{"formula": "reaction Cu(acac)2* → Cu(acac)* + acac* on Al-terminated θ-CuAl2(001) precovered with 1.1 acac per nm²", "case": "1.83 nm² cell, acac: acetylacetonate", "xc": "rev-vdW-DF2", "remark": "the barrier may be far too high, as the path may not begin at the reactant's lowest pose; the surface itself rearranges", "Cu–O distance in the transition state, breaking bond [Å]": 3.79, "magnitude of the TS imaginary frequency with the slab atoms held fixed [cm-1]": 78, "net atomic Bader charges summed over the adsorbate in the transition state [e]": -3.54, "ZPE correction to the forward barrier [eV]": -0.01}